## MgZn2Cd3O6 in P3m1
AM05 results
remark: doubtful: it includes the strain energy of another functional's geometry
MgZn5O6–MgCd5O6 mixing energy (P3m1 endmembers as reference): 38.66 meV atom⁻¹

## MgZnCd4O6 in P3m1
r2SCAN results
remark: doubtful: it includes the strain energy of another functional's geometry
MgZn5O6–MgCd5O6 mixing energy (P3m1 endmembers as reference): 23.89 meV atom⁻¹